When the (102) surface of CuHg2AlSe4 (space group I-4) is calculated with r²SCAN+rVV10 (remark: may be polar), the surface energy σ is 0.57 J/m².

We ran r²SCAN+rVV10 on the (0001) surface plane of BaGa (space group R-3m, #166) and found that its surface energy σ is 0.36 J/m².

When the (10-11) surface of SrAl2Sb2O7 (space group R32) is calculated with r²SCAN+rVV10, the surface energy σ is 1.04 J/m².

We ran r2SCAN on the (101) surface plane of Ti4ON (space group I4_1md, #109) and found that its surface energy σ is 1.93 J/m².

We ran r²SCAN+rVV10 on the (001) surface of osarsite (OsAsS) (space group P21/c) and found that its surface energy σ is 1.73 J/m².

We ran r²SCAN+rVV10 on the (0001) surface plane of TlLaSe2 (space group R-3m, #166) (remark: may be polar) and found that its surface energy σ is 0.80 J/m².

When the (110) surface plane of BiMg2O4 (space group Fd-3m, #227) is calculated with r2SCAN, the surface energy σ is 1.10 J/m².

We ran r2SCAN on the (21-31) surface of Tm2Fe17C3 (space group R-3m) and found that its surface energy σ is 2.37 J/m².

We ran r2SCAN on the (100) surface of EuIrSi3 (space group I4mm) and found that its surface energy σ is 1.28 J/m².

When the (103) surface plane of MgHgSnSiP4 (space group I-4, #82) is calculated with r2SCAN, the surface energy σ is 0.82 J/m².

When the (221) surface plane of L12 Mn3Ir (space group Pm-3m, #221) is calculated with r2SCAN, the surface energy σ is 2.12 J/m².

We ran r2SCAN on the (121) surface plane of Sc3MoN4 (space group P2/c, #13) and found that its surface energy σ is 1.47 J/m².

When the (001) surface of Ra3TiTa4O15 (space group Pc) is calculated with r2SCAN, the surface energy σ is 0.94 J/m².

We ran r2SCAN on the (001) surface plane of Mn3Pt5 (space group Cmmm, #65) and found that its surface energy σ is 2.07 J/m².

When the (21-30) surface plane of Ba3Sr3Sb2N2 (space group P6_3/mmc, #194) is calculated with r²SCAN+rVV10 (remark: may be polar), the surface energy σ is 0.83 J/m².

When the (112) surface plane of ordered AlSb0.5P0.5 (space group I-42d, #122) is calculated with r²SCAN+rVV10, the surface energy σ is 1.06 J/m².

We ran r2SCAN on the (210) surface plane of Bi2Cu(SeO3)4 (space group P2_1/c, #14) (remark: may be polar) and found that its surface energy σ is 0.36 J/m².

We ran r²SCAN+rVV10 on the (116) surface plane of chalcopyrite MgSiP2 and found that its surface energy σ is 1.17 J/m².

We ran r2SCAN on the (110) surface plane of Ti2ZnAl (space group P4/mmm, #123) and found that its surface energy σ is 1.75 J/m².

When the (130) surface plane of Ba2CdAsP (space group Cmc2_1, #36) is calculated with r2SCAN, the surface energy σ is 0.56 J/m².

We ran r2SCAN on the (100) surface plane of BeVS3 (space group Cmc2_1, #36) and found that its surface energy σ is 0.04 J/m².

When the (0001) surface plane of Co2Al5 (space group P6_3/mmc, #194) (spin polarisation off) is calculated with r2SCAN, the surface energy σ is 1.59 J/m².

When the (112) surface of RbLaS4 (space group P4/nbm) is calculated with r2SCAN, the surface energy σ is 0.42 J/m².

When the (01-12) surface of MoF3 (space group R-3c) is calculated with r2SCAN (remark: may be polar), the surface energy σ is 1.01 J/m².

We ran PBEsol on the (105) surface of Sc4Zn (space group I4/mmm) and found that its surface energy σ is 1.36 J/m².

We ran r²SCAN+rVV10 on the (021) surface plane of In2Te3 (space group Cc, #9) and found that its surface energy σ is 0.47 J/m².

We ran r2SCAN on the (0001) surface plane of Ca5Nb4O15 (space group P-3c1, #165) and found that its surface energy σ is 0.88 J/m².

When the (11-1) surface of Ag2MgSiTeSe3 (space group Cm) is calculated with r2SCAN (remark: perhaps lowered by a distortion), the surface energy σ is 0.33 J/m².

When the (11-20) surface of Fe2Zn (space group P-3m1) is calculated with r²SCAN+rVV10, the surface energy σ is 2.21 J/m².

We ran r2SCAN on the (21-30) surface plane of Y3CuAl3Si2 (space group P-62m, #189) and found that its surface energy σ is 1.29 J/m².

We ran r2SCAN on the (111) surface plane of Sc6Ni16Si7 (space group Fm-3m, #225) and found that its surface energy σ is 2.06 J/m².

When the (311) surface plane of NaTl (space group Cmcm, #63) is calculated with r²SCAN+rVV10, the surface energy σ is 0.42 J/m².